First-principles data

Pb2Pa2Se7 [Imm2] by r2SCAN+rVV10 → energy above the convex hull 29 meV atom⁻¹, cohesion energy 4.70 eV per atom, crystal density 8.37 g/cm3, formation energy with SOC -1.141 eV per atom
LiAuS [Fddd] by DFT-r2SCAN → S quadrupolar coupling magnitude 15.0 MHz, highest NQR transition frequency for S 8.09 MHz
CoFe7 [Im-3m, no. 229] by DFT-r2SCAN → reflectance at 450 nm 53 %, reflectance at 550 nm 51 %, reflectance at 633 nm 53 %, reflectance at 650 nm 54 %
Ca2TiRh4As3 [P-4m2] by DFT-r2SCAN → mean Bader basin volume V_Bader of Ca 13.1 Å^3, mean Bader basin volume V_Bader of Ti 11.2 Å^3, mean Bader basin volume V_Bader of Rh 20.3 Å^3, mean Bader basin volume V_Bader of As 19.4 Å^3
Ca2Pt4Ge3Sb [P-4m2], 121Sb Mössbauer spectrum by DFT-r2SCAN → Sb Mössbauer isomer shift with respect to InSb 0.83 mm/s, eQV_zz(Sb) 5.94 mm/s, V_zz(Sb) -13.5 ×10²¹ V/m², EFG asymmetry parameter η at the Sb site 0.00
Al3ZnZr3Ge2 [P-62m, no. 189] by DFT-r2SCAN → reflectance at 450 nm 55 %, reflectance at 550 nm 52 %, reflectance at 633 nm 52 %, reflectance at 650 nm 51 %
InPd9La2 [Cmmm, no. 65] by DFT-r2SCAN → reflectance at 450 nm 56 %, reflectance at 550 nm 59 %, reflectance at 633 nm 62 %, reflectance at 650 nm 62 %
SrSiP2 [I-42d] by DFT-r2SCAN → ab-plane hole mass 0.65 m0, effective mass of holes in the c direction 0.30 m0
Sc2CaTe4 [Imma, no. 74] by r2SCAN shifted to the HSE06 gap+SOC → calculated absorption onset energy minus bandgap 0.88 eV, lowest photon energy with direct absorption coefficient α_dir ≥ 10 μm⁻¹ 2.02 eV, direct optical absorption coefficient α at λ = 589 nm 13 per μm, photovoltaic efficiency limit of a 0.5 μm film from direct optical transitions 12.9 %
IrNa4SbO6 [C2, no. 5] by DFT-r2SCAN → E_f -1.6 eV per atom
Ba2SeBr2 [R-3m, no. 166] by DFT-HSE06 → calculated min. direct gap 4.26 eV, calculated fundamental gap including spin–orbit effects 3.93 eV, calculated minimum direct band gap with spin-orbit coupling 4.15 eV
SrCrF4 [I4/mcm] by r2SCAN+U → electron band mass 1.90 m0
Sc3Si2 [P4/mbm, no. 127] by DFT-r2SCAN → ε_2^inter(3 eV) 12, ε_2^inter(5 eV) 9.8
TlBiSeCl2 [Cmcm] by r2SCAN+rVV10 → m*_DOS (electrons) 0.28 m0, 300 K effective density of conduction-band states N_C 3.6e+18 cm⁻³, energy of the next conduction band above the lowest one 0.25 eV, hole effective mass 0.14 m0, density of states effective mass of holes 0.39 m0, 300 K effective density of valence-band states N_V 6.1e+18 cm⁻³
C12H11BrN2O [P-1, no. 2] by r2SCAN+SOC → hole-band spin splitting 0.00 meV, spin-splitting parameter α of the valence band 0.00 eV Å, spin splitting Δ_CB 0.00 meV, conduction-band spin-splitting coefficient α 0.00 eV Å
IrCuTe4 [C2/m, no. 12] by DFT-HSE06 → calculated VBM–CBM gap 0.0 eV
Na2K2TeS [P4mm, no. 99] by r2SCAN+rVV10 → mean Bader effective charge Q_B of K 0.78 e, mean Bader effective charge Q_B of Na 0.81 e, mean Bader effective charge Q_B of Te -1.57 e, mean Bader effective charge Q_B of S -1.62 e
Zn3Ba2Si [Fmmm, no. 69] by DFT-r2SCAN → shear modulus 21.6 GPa, Young's modulus 54.5 GPa, Poisson ratio 0.26, crystal density 4.99 g/cm3, bulk modulus 37.7 GPa, universal anisotropic index 0.25
CuTm2TlS4 [Cmcm, no. 63] by DFT-r2SCAN → energy offset between the first and second valence bands 0.00 eV
Ti5Fe11O24 [P1, no. 1] by r2SCAN+U shifted to the HSE06 gap → long-wavelength limit of the optical refractive index n_∞ 2.44, high-frequency relative permittivity 5.94, n(589 nm) 2.22, long-wavelength refractive-index anisotropy 0.201, Δn(589 nm) 0.564, lowest photon energy with direct absorption coefficient α_dir ≥ 1 μm⁻¹ 1.57 eV
SrCu2O3 [Cmmm] by DFT-HSE06 → calculated VBM–CBM gap 3.2 eV
SnPd8Fe2 [C2/m, no. 12] by DFT-HSE06 → calculated VBM–CBM gap 0.0 eV
Al3CuPtNiZr3 [P-6, no. 174] by DFT-r2SCAN → E_f -0.8 eV per atom
AgPd7 [Fm-3m, no. 225] by DFT-r2SCAN → number of 4d electrons per palladium atom in filled states 9.3, occupied Pd 4d band centre relative to E_F -2.41 eV, number of 4d electrons per silver atom in filled states 9.8, occupied Ag 4d band centre relative to E_F -4.15 eV